| compound | symmetry | system | theory | result | measured |
|---|---|---|---|---|---|
| Al6Si5 (aluminum silicide) | R-3c, no. 167 | on the lattice of Al6Ge5 | MACE-MPA-0 (machine-learned potential) | softest optical mode frequency at q = 0 (negative if unstable) 66.93 cm^-1 | - |
| monoclinic Cu2GeS3 | Cc | -1.5% biaxial strain in the (001) plane | r2SCAN meta-GGA | softest optical mode frequency at q = 0 (negative if unstable) 68.64 cm^-1 | - |
| ilmenite-type NbLiO3 | - | +1% biaxial strain in the (0001) plane | r2SCAN meta-GGA | softest optical mode frequency at q = 0 (negative if unstable) 171.8 cm^-1; average high-frequency dielectric constant 4.144; zero-frequency electronic refractive index (directional average) 2.036; optical anisotropy Δn (ne − no) -0.394 | unstrained NbLiO3 (R3c): electronic permittivity = 4.5 (single crystal, at 1060 nm, square of refractive index at 1.06 um), refractive index = 2.2 (at 1550 nm), size of the birefringence = 0.09 (single crystal, at 589 nm) |
| ZnBaOSe | P63mc, no. 186 | - | r2SCAN+D3(BJ) | softest optical mode frequency at q = 0 (negative if unstable) 48.41 cm^-1; average high-frequency dielectric constant 4.971; zero-frequency electronic refractive index (directional average) 2.230; optical anisotropy Δn (ne − no) -0.252 | - |
| ordered CdBe2S2.5Se0.5 | R3m, no. 160 | - | r2SCAN meta-GGA | softest optical mode frequency at q = 0 (negative if unstable) 34.73 cm^-1 | - |
| CuLi2AsS4 | I-42m, no. 121 | - | r2SCAN meta-GGA | softest optical mode frequency at q = 0 (negative if unstable) 95.19 cm^-1 | - |
| Mg-Au-Cu-Sn compound MgAuCuSn | F-43m, no. 216 | - | HSE03 | softest optical mode frequency at q = 0 (negative if unstable) 66.69 cm^-1 | - |
| Al2O3 (aluminum oxide) | Cmc21, no. 36 | +2% biaxial strain in the (001) plane | r2SCAN meta-GGA | softest optical mode frequency at q = 0 (negative if unstable) 174.6 cm^-1; average κL at 300 K 41.08 W/(m·K); average lattice thermal conductivity of the isotopically pure crystal at 300 K 41.17 W/(m·K) | unstrained Al2O3 (phase not stated): thermal conductivity = 36 W/(m K) (listed as alumina) |